ordered Si0.5Ge0.25Sn0.25 (11-20) in P3m1 (hydrogen-terminated film, 8.2 Å thick) was studied in PW91, where its ionisation energy equals 4.75 eV.